Simulation summary

rev-vdW-DF2 predicts that CH3C(CH2)CH2 adsorbed on Mo(321) (remark: this method missed its lab check) has a formation energy (against CH4(g) and H2(g)) of 1.47 eV.
DFT (r2SCAN) predicts that Cu self-adatom on fcc Cu(210) (larger periodic cell containing 180 sites, ideal bulk-truncated surface) (remark: not checked against measurements; this ideal face wouldn't be stable in equilibrium) has a formation energy (against the bulk) of 0.00 eV.